Calculated properties

## Ba2ScTaO6 in P4/mmm, neutral O interstitial, 40-atom cell
r2SCAN results
largest host-atom relaxation distance: 0.702 angstrom

## scheelite lutetium phosphate, neutral lithium interstitial ($\mathrm{Li_{i}}$), periodic cell with 24 atoms
r2SCAN results
largest host-atom relaxation distance: 0.140 angstrom

## Pt3In4 in R-3m, neutral Pt interstitial, 28-atom cell
r2SCAN results
largest host-atom relaxation distance: 0.213 angstrom

## Ni$_{2}$Al$_{9}$ in No. 14, neutral aluminum vacancy defect ($\mathrm{Vac_{Al}}$) (site 5 of 5), periodic cell with 44 atoms
r2SCAN results
largest host-atom relaxation distance: 0.186 angstrom

## calcium fluoride in No. 62, neutral native fluorine interstitial ($\mathrm{F_{i}}$), periodic cell with 48 atoms
HSE06 results
largest host-atom relaxation distance: 0.925 angstrom

## Ga$_{6}$Al$_{2}$N$_{5}$As$_{3}$ in No. 1, neutral hydrogen interstitial ($\mathrm{H_{i}}$), periodic cell with 32 atoms
r2SCAN results
largest host-atom relaxation distance: 0.650 angstrom

## ZrTiCSe in No. 187, neutral native zirconium interstitial ($\mathrm{Zr_{i}}$), periodic cell with 32 atoms
r2SCAN results
largest host-atom relaxation distance: 1.909 angstrom

## CaMg$_{8}$Al$_{4}$ in No. 12, neutral native magnesium interstitial ($\mathrm{Mg_{i}}$), periodic cell with 26 atoms
r2SCAN results
largest host-atom relaxation distance: 1.737 angstrom

## IrAl$_{5}$ in No. 140, neutral krypton interstitial ($\mathrm{Kr_{i}}$), periodic cell with 24 atoms
r2SCAN results
largest host-atom relaxation distance: 0.840 angstrom

## Ta$_{2}$VPd$_{9}$ in No. 123, neutral nitrogen interstitial ($\mathrm{N_{i}}$), periodic cell with 24 atoms
r2SCAN results
remark: not the ground state
largest host-atom relaxation distance: 0.257 angstrom

## PdNiGe in No. 129, neutral germanium on the palladium site ($\mathrm{Ge_{Pd}}$), periodic cell with 24 atoms
r2SCAN results
largest host-atom relaxation distance: 0.293 angstrom

## Y$_{8}$BiTe$_{4}$Se$_{3}$ in No. 166, neutral native selenium interstitial ($\mathrm{Se_{i}}$), periodic cell with 32 atoms
r2SCAN results
largest host-atom relaxation distance: 0.705 angstrom

## CaNi$_{2}$ in No. 194, neutral carbon interstitial ($\mathrm{C_{i}}$), periodic cell with 36 atoms
PBEsol results
largest host-atom relaxation distance: 0.292 angstrom

## TiVSn2S8 in C2/m, neutral V interstitial, 24-atom cell
r2SCAN results
largest host-atom relaxation distance: 0.178 angstrom

## Y$_{3}$Fe$_{4}$Si$_{4}$ in No. 217, neutral xenon interstitial ($\mathrm{Xe_{i}}$), periodic cell with 33 atoms
r2SCAN results
largest host-atom relaxation distance: 1.615 angstrom

## Ga$_{6}$PSb$_{5}$ in No. 25, neutral native phosphorus interstitial ($\mathrm{P_{i}}$), periodic cell with 24 atoms
r2SCAN results
largest host-atom relaxation distance: 1.103 angstrom

## YW$_{4}$O$_{12}$ in No. 139, neutral native yttrium interstitial ($\mathrm{Y_{i}}$), periodic cell with 34 atoms
r2SCAN results
largest host-atom relaxation distance: 0.156 angstrom

## Ba2Ir3O8 in C2/m, neutral Ir interstitial, 26-atom cell
r2SCAN results
largest host-atom relaxation distance: 0.514 angstrom

## KNiAu$_{3}$C$_{6}$N$_{6}$ in No. 149, neutral hydrogen interstitial ($\mathrm{H_{i}}$), periodic cell with 34 atoms
r2SCAN results
largest host-atom relaxation distance: 1.067 angstrom

## CsGeO$_{6}$I in No. 149, neutral hydrogen interstitial ($\mathrm{H_{i}}$), periodic cell with 27 atoms
r2SCAN results
largest host-atom relaxation distance: 0.436 angstrom

## CoPd$_{6}$Zn in No. 123, neutral hydrogen interstitial ($\mathrm{H_{i}}$), periodic cell with 32 atoms
r2SCAN results
largest host-atom relaxation distance: 0.025 angstrom

## CsCdN$_{3}$O$_{6}$ in No. 146, neutral hydrogen interstitial ($\mathrm{H_{i}}$), periodic cell with 33 atoms
HSE06 results
largest host-atom relaxation distance: 0.219 angstrom

## Y$_{2}$MnSe$_{4}$ in No. 227, neutral copper interstitial ($\mathrm{Cu_{i}}$), periodic cell with 28 atoms
r2SCAN results
largest host-atom relaxation distance: 0.204 angstrom

## Ta$_{5}$W$_{4}$Pd in No. 123, neutral tantalum vacancy defect ($\mathrm{Vac_{Ta}}$) (next to 4 Pd, 6 Ta and 4 W), periodic cell with 40 atoms
r2SCAN results
largest host-atom relaxation distance: 0.122 angstrom